Crystal, Symmetry, Case, Functional, γ_surf [J m-2]
potassium vanadium bromide (K2VBr6), #12, "(001) face, 11.8 Å thick layer", MACE-MPA-0 (machine-learned potential), 0.02